Within DFT-HSE06, the Cr-C pair (Cr_i–C_Si) in c-silicon (net spin 5 μB at charge +1 and 4 μB at charge 0, in a metastable form at charge +1) (remark: the pair isn't bound at some charges) is found to have an E(1+/0) - E_VBM of 0.48 eV and an E_CBM - E(1+/0) of 0.66 eV.

Within DFT-HSE06, an O atom (bonded to 2 Al at 1.72 to 1.76 Å with an angle of 139°; 3.2 Å from the defect's centre; 1.9 Å into the amorphous Al2O3 from the interface) at a Si dangling bond (backed by three Si) with P in place of the Si (charge 0; 0.7 Å into the Si from the interface) in a stack of Al2O3/Si(001) (remark: one small model of the interface) is found to have a ground-state IAO charge of O of -0.94 e.

Within r²SCAN ΔSCF on r²SCAN+rVV10 geometries, a C atom (bonded to H and 2 C, and to Mo of the surface; one of 2 alike) of intact adsorbed Pt(MeCp)Me3 on uncovered (110) face of molybdenum (coverage 0.89 per nm²) (remark: not checked against measurements; partly dissociated, with a bond stretched by over 18%) is found to have a core-level C 1s binding-energy shift (relative to C bonded to H, 2 C and Pt in gaseous Pt(MeCp)Me3, C-C 1.43 Å, C-Pt 2.33 Å, after adding the adsorbate-free surface's work function) of -1.46 eV, an initial-state part of the C 1s shift (relative to C bonded to H, 2 C and Pt in gaseous Pt(MeCp)Me3, C-C 1.43 Å, C-Pt 2.33 Å, after adding the adsorbate-free surface's work function) of 0.88 eV and a final-state (screening) part of the C 1s shift (relative to C bonded to H, 2 C and Pt in gaseous Pt(MeCp)Me3, C-C 1.43 Å, C-Pt 2.33 Å, after adding the adsorbate-free surface's work function) of -2.34 eV.

Within DFT-r2SCAN, Ce-substituted Pca2₁ HfO2, 12.5% of cation sites ((001) film at 0% biaxial strain, one quasi-random Hf28Ce4O64 cell, uniform polarization reversal through the tetragonal structure) (remark: the same calculation in r2SCAN+rVV10 missed its lab check; real films switch at far lower fields) is found to have an intrinsic switching field from the maximum slope of the energy path, forward of 14.1 MV/cm and an intrinsic E_c from the steepest slope of the path (backward) of 13.7 MV/cm.

Within DFT-r2SCAN, the O-N pair (O_N–N_B) in h-boron nitride (at the measured lattice, charge -1) (remark: such values missed their lab check) is found to have an initial-state N 1s BE shift vs. pristine bulk (one atom, 1.2 Å from defect center) of -1.51 eV, a N 1s binding-energy shift from the defect-free crystal in the initial-state approximation (average of 2 atoms 1.9 Å from the defect center) of -0.64 eV, an initial-state N 1s BE shift vs. pristine bulk (one atom, 2.5 Å from defect center) of -0.72 eV, an initial-state N 1s BE shift vs. pristine bulk (one atom, 2.6 Å from defect center) of -0.74 eV, a N 1s binding-energy shift from the defect-free crystal in the initial-state approximation (average of 2 atoms 3.2 Å from the defect center) of -0.78 eV and an initial-state N 1s BE shift vs. pristine bulk (one atom, 3.5 Å from defect center) of -1.07 eV.

Si-C bond rupture in the Si(OH)3-CF3 model cluster by HF2⁻(aq), representing a pristine or plasma-processed low-k film (3 further explicit waters, etchant at 1 mol/L, associative path) was studied in r²SCAN-D4/SMD//B3LYP-D4 (remark: this method missed its lab check), where its effective activation Gibbs energy at 25 °C (maximum rise above the lowest preceding minimum, reactants included) equals 67.1 kJ mol⁻¹ and its log₁₀(k_TST/s⁻¹) per bond (25 °C, [etchant] = 1 M) equals 1.0.

The N-N pair (N_O–N_O) in tetragonal rutile tin dioxide (charge 0, spin 1, about C2h symmetry, nucleus: Sn with 5 O at 2.03 to 2.08 Å and 1 N at 2.10 Å, 2.1 Å from the atom with the most spin, mean of 2 alike) was studied in r²SCAN on HSE06 geometries (remark: the isotropic part lacks core polarization), where its Fermi contact term of the ¹¹⁹Sn hyperfine interaction equals 163 MHz and its anisotropic ¹¹⁹Sn hyperfine coupling constant b (A∥ = a + 2b) equals 4.84 MHz.

Within r²SCAN on HSE06 geometries, Os replacing Ti (Os_Ti) in rutile titanium dioxide (P42/mnm, no. 136) (charge +1, spin 3/2, about D2h symmetry, nucleus: O with 1 Os at 1.96 Å and 2 Ti at 1.99 to 2.00 Å, 1.96 Å from the atom with the most spin, mean of 2 alike) is found to have a ¹⁷O quadrupolar coupling constant C_Q of -3.77 MHz and a spin-up minus spin-down electron count in the atom's Voronoi cell of 0.104 electrons.

The reaction Ni(NH2)2* → Ni vacancy + Ni(NH2)2(g) at a top Ni atom (originally bonded to 5 Cl) on NiCl2 (10-14) (1.44 nm² cell) was studied in r²SCAN+rVV10 (remark: not checked against measurements; another spin state is close in energy), where its ΔE_des of the etch product equals 3.93 eV.

Within DFT-r2SCAN, an O atom (bonded to 3 Ga; 3.93 Å from the defect) at an O vacancy (charge +2; the missing O was bonded to 3 Ga; nearest metals Ga at 2.1 Å, Ga at 2.1 Å, Ga at 2.6 Å, Ga at 2.8 Å and Zn at 2.9 Å) in amorphous GaZnO_x (Ga/Zn = 2/1) (remark: such values missed their lab check; a learned potential made the glass) is found to have a ¹⁷O NMR quadrupolar coupling parameter C_Q of 5.29 MHz and a η_Q of 0.17.

Within r²SCAN+rVV10, the band of the N-H stretch of hydrogen-bonded NH2 bonded to Si (the lower in wavenumber of 2 such; one mode per cell) at the reacting site before the step N-Hf(NH2)(NMe2)2* + NH3 → N-Hf(NH2)2(NMe2)* + HNMe2 (earlier: Hf(NMe2)4 binds at N-H and loses NMe2 as HNMe2, then NH3 replaces the grafted group's NMe2 with NH2, releasing HNMe2) on β-Si3N4(0001) with 6.0 NH2/nm² and 6.0 NH/nm² (1.5 nm² cell) (remark: not checked against measurements) is found to have an infrared intensity I_⊥ (per cell, field perpendicular to the surface plane) of 89 km/mol.

the 4H polytype of SiC (P6₃mc) with vanadium substituted for 2.78% of its carbon atoms (1.3×10²¹ dopants per cm³) (periodic array of neutral dopants, site beside 4 Si (hexagonal), at the undoped r2SCAN lattice, site symmetry m, no spin-orbit coupling) was studied in DFT-r2SCAN (remark: not checked against measurements; another form is close in energy, and other methods may prefer it), where its calculated mean energy of the second-lowest minority-spin impurity band in the gap above the valence band edge equals 0.88 eV, its calculated minimum of the second-lowest minority-spin dopant-induced band in the gap relative to the valence band maximum equals 0.72 eV, its calculated top of the second-lowest minority-spin impurity band in the gap above the valence band edge equals 1.12 eV, its occupation of the second-lowest minority-spin in-gap impurity band equals 100 %, its fraction on V of the second-lowest minority-spin impurity band in the band gap equals 46 % and its site-projected weight on the neighbors of V (second in-gap impurity band from the bottom, minority spin) equals 22 %.

Within HSE06 (relaxed in HSE06), H_i defect in amorphous In-Ga-Zn oxide, cation ratio In:Ga:Zn = 2:1:2 (mean over samples, Fermi level at the conduction band minimum, against ½H2) (remark: a learned potential made the glass; the activation energy is too high, to judge by measurements) is found to have an E_form,min + E_mig (long-range), charge +1 of 0.06 eV.

Within rev-vdW-DF2, the reaction CH3CH2I* → CH3CHI* + H* on Ru(0001) precovered with 1.3 PhEt per nm² (1.59 nm² cell, PhEt: ethylbenzene) (remark: this method missed its lab check on clean surfaces' barriers; an adsorbed state may be short-lived; further bonds break past the saddle; the top lies below the separated reactants or products) is found to have an activation barrier for the back reaction starting from separately adsorbed products of -0.43 eV.

Within DFT-HSE06, the Hf-Ge pair (Hf_Zr–Ge_Zr) in monoclinic zirconia (P21/c, no. 14) (charge +1, spin 1/2, about C1 symmetry, nucleus: O with 3 Zr at 2.15 to 2.27 Å and 1 Hf at 2.26 Å, 2.52 Å from the atom with the most spin) is found to have a smallest-magnitude principal value of the ¹⁷O hyperfine tensor of -1.44 MHz, an intermediate-magnitude principal value of the ¹⁷O hyperfine tensor of -1.52 MHz, an oxygen-17 hyperfine interaction tensor eigenvalue farthest from zero of -13.6 MHz and a core contribution to the ¹⁷O Fermi contact term of 3.08 MHz.

Within r²SCAN-D4//ωB97X-D3(BJ), the protolytic elimination of CH4 from B(CH3)3 + HI to form BI(CH3)2 in the gas phase is found to have a molar reaction enthalpy Δ_rH at T = 298 K of -74.0 kJ mol⁻¹.

Os replacing Al (Os_Al) in wurtzite aluminum nitride (net spin 1 μB at charge +2 and 0 μB at charge +1) was studied in HISS (remark: such values missed their lab check), where its FWHM at 0 K of the luminescence from electron capture by a centre of charge +2 equals 0.51 eV and its free-to-bound emission linewidth at 0 K (hole capture in charge state +1) equals 0.48 eV.

The band of the Si-O stretch of OH bonded to Si (mixed with the motion of the slab's own bonds; bend of OH bonded to Si; the 2nd highest in wavenumber of 3 such; 2 modes per cell) at the reacting site after the step O-H* + Si(nPr)(OMe)3 → O-Si(OMe)3* + C3H8 on hydroxylated (101) face of α-cristobalite SiO2 with 4.9 OH nm⁻² present as single silanols (1.6 nm² cell) was studied in rev-vdW-DF2 (remark: the product may have lower forms), where its mean bond length ⟨r⟩ of the stretching bonds equals 1.634 Å.

Within transition-state theory on PBE0-D3(BJ) on r²SCAN+rVV10 geometries, one NO molecule in glassy TiSi2O6 (remark: not checked against measurements; a learned potential made the glass; the search can miss sites where the gas takes an electron or reacts; uncertain by an order of magnitude or more; a real film may be far more permeable; in some cells the top is approximate, as no saddle converged) is found to have a log10 P (P in mol m⁻¹ s⁻¹ Pa⁻¹, dilute gas, 200 °C, median of 5 cells) of -25.6, a log10 P (P in mol m⁻¹ s⁻¹ Pa⁻¹, dilute gas, 400 °C, median of 5 cells) of -22.4 and a log10 P (P in mol m⁻¹ s⁻¹ Pa⁻¹, dilute gas, 900 °C, median of 5 cells) of -19.2.

a PtSe2-supported SnSSe layer (Se-Sn-S upward) in AbC AcB registry (sites lettered from the bottom, anions in capitals, strained to a common lattice) was studied in r²SCAN+rVV10 (remark: not checked against measurements), where its E_VBM relative to the top-surface vacuum level, at k = Γ + 0.38(K − Γ) equals -6.050 eV, its fraction of the VBM probability density in layer 1 from the bottom equals 89 %, its fraction of the VBM probability density in layer 2 from the bottom equals 11 %, its conduction band minimum at M relative to the top vacuum level equals -5.381 eV, its contribution of layer 1 from the bottom to the conduction band minimum equals 3 % and its contribution of layer 2 from the bottom to the conduction band minimum equals 97 %.

monolayer CuGaP2Se6 in the CuInP2S6 structure (in a form with no polar shift, on the polar form's lattice) was studied in DFT (LDA) (remark: not checked against measurements), where its ΔE relative to the polar state equals 5.26 meV per 10-atom cell.

Within DD-r²SCAN, the F-F pair (F_O–F_O) in cubic scandium oxide (in its lowest form at each charge) (remark: the pair may not be bound; not checked against measurements) is found to have a relaxation volume in charge state +2 with the Fermi level at the valence band maximum of 2.8 Å^3, a V_rel (q = +2, E_F = CBM) of 5.4 Å^3, a biaxial strain coefficient of the defect formation energy ((001) plane, tensile positive), lowest value over all orientations, charge state +2, Fermi energy at the valence-band edge of -45 meV/%, a max. slope of formation energy vs. (001) biaxial tensile strain across orientational variants of the defect, q = +2, E_F = VBM of -30 meV/%, a strain sensitivity of the defect formation energy under [110] uniaxial tensile stress, signed minimum over orientations (q = +2, Fermi level at VBM) of -24 meV/% and a max. dE_f/dε over orientations (uniaxial stress ∥ [110], tensile ε > 0, q = +2, E_F = E_VBM) of -3 meV/%.

the reaction H2* → 2 H* on Si-terminated IrSi(011) (axes b < a < c) precovered with 8.9 Cl per nm² (1.57 nm² cell) was studied in harmonic transition-state theory on RPBE//rev-vdW-DF2, where its log10 of the site-normalized backward rate constant in s⁻¹ at unit coverages, 300 °C equals 5.0 and its log10(reaction probability per collision from the gas) at 300 °C, site blocking by the layer ignored equals -4.5.

An N atom (bonded to 3 Si at 1.68 to 1.72 Å; 3.4 Å from the defect's centre; 3.8 Å into the amorphous Si3N4 from the other interface) at interstitial H (charge +1; 4.2 Å into the amorphous Si3N4 from the interface) in a stack of Si3N4/Si(001) was studied in r²SCAN ΔSCF on HSE06 geometries (remark: atoms' shifts narrowly missed their lab check; one small model of the interface), where its N 1s BE shift (reference: mean peak position inside the amorphous Si3N4, defect absent) equals 0.32 eV.